First-principles data

transition-state theory on optB88-vdW//r2SCAN+rVV10 (no better than guessing on published processes) run on clean Ru(0001) versus NH2/NH3-terminated AlN(0001) (3:1 ratio, all topmost Al atoms capped), initial uptake of bis(ethylcyclopentadienyl)ruthenium after the inhibitor acetylacetone (enol) (100 Pa; a full layer wherever it stays), precursor at 10 Pa (remark: r2SCAN+rVV10 missed its lab check on sticking probabilities; first steps on ideal surfaces, not a film's selectivity; this approach missed its lab check on selectivity; uptake on AlN may be too low; uptake on Ru(0001) is rough) finished: log10 uptake rate on Ru(0001) minus log10 uptake rate on AlN at 150 °C = 29.7, log10 uptake rate on Ru(0001) minus log10 uptake rate on AlN at 250 °C = 23.8, log10 uptake rate on Ru(0001) minus log10 uptake rate on AlN at 350 °C = 19.8